Calculated properties

An O atom (bonded to 2 Si at 1.58 to 1.60 Å with an angle of 134°; 0.3 Å into the amorphous Al2O3 from the SiO2/Al2O3 interface nearest the channel's upper face) in a stack of Al2O3/SiO2 on Si(001) was studied in r2SCAN ΔSCF on HSE06 geometries (remark: atoms' shifts narrowly missed their lab check; one small model of the interface; includes this model's interface dipole), where its O 1s binding energy shift with respect to the average peak position within the amorphous SiO$_{2}$ on the upper surface of the channel equals 0.64 eV.

Rh(acac)2* + O* → Rh(CH$_{3}$C(O)CHC(CH$_{2}$)O)(acac)* + OH* on Rh(211) (acac: acetylacetonate) was studied in RPBE//rev-vdW-DF2 (remark: the barrier may be too low, as DFT didn't follow the whole path), where its ΔE‡ from the separately adsorbed reactants equals 1.55 eV.

The band of the O-H stretch of OH bonded to Si (2 modes per cell) at the reacting site before the step O-H* + GaMe3 → O-GaMe2* + CH4 on α-cristobalite SiO2(101) with 4.9 single silanols per nm² (1.6 nm² cell) was studied in rev-vdW-DF2, where its d$_{avg}$ of the bonds involved in the stretching mode equals 0.976 angstrom.

Within r2SCAN+rVV10, one Ag atom on free-standing monolayer 1H-WSe2 with one Se vacancy in the upper face (at the transition state for passing through) is found to have an E$_{def}$(sheet) of 6.07 eV.